{"formula": "4H-SiC", "sg": "P63mc", "case": "boron-arsenic pair (B_C–As_Si), 4H polytype, charge +1, spin 1/2, on the quasi-cubic site of C and the quasi-cubic site of Si, about C1 symmetry, nucleus: Si with 3 C at 1.87 to 1.91 Å and 1 B at 1.98 Å, 1.98 Å from the atom with the most spin", "xc": "hybrid DFT (HSE06)", "remark": "probably depends on the cell's size; the isotropic part lacks core polarization", "²⁹Si A-tensor principal component of least magnitude [MHz]": 16.1, "intermediate-magnitude principal value of the ²⁹Si hyperfine tensor [MHz]": 17.9, "silicon-29 hyperfine interaction along the principal axis of strongest coupling [MHz]": -20.5}